First-principles data

Crystal	Space group	Case	Theory	Remark	κ_L (⊥ c, 300 K) [W/(m·K)]	κ_ph(300 K) along c [W/(m·K)]
ZnInGaO4	R3m, No. 160	rhodium incorporated on the indium sublattice, modeled as ordered, uncharged defects at 1E20/cm³	HSE06 (partly with r2SCAN force constants) + T-matrix and Boltzmann transport	the same calculation in r2SCAN missed its lab check; the real, disordered material conducts heat much less well	26.5	17.3